At the PBEsol level, Fe4Co (space group C2/m) (remark: doubtful) shows a length of lattice vector a of 7.975 Å, a b of 2.404 Å, a c lattice constant of 5.892 Å, a ρ of 9.528 g/cc, a mean nearest-neighbor separation of 2.391 Å and an interaxial angle β in the conventional cell of 119.4 deg.